Si-terminated bare CoSi2(111) surface (outermost trilayer Si-Co-Si), surface Si atom (bonded to 3 Co and 2 Si, and to Co of the adsorbate; level with the adsorbate-free surface's top heavy atom) beside reacted Co2(CO)8 (split into 2 × C4CoO4 (on Co and Si)), adsorbate coverage of 0.91 per nm²
functional: r²SCAN+rVV10
remark: other products may be lower
shortest Si–Co bond length: 2.24 angstrom
longest Si–Co bond length: 2.28 angstrom
minimum bond distance r_min(Si–Si): 2.54 angstrom
d_max(Si–Si): 2.57 angstrom
surface–adsorbate Si–Co bond length: 2.28 angstrom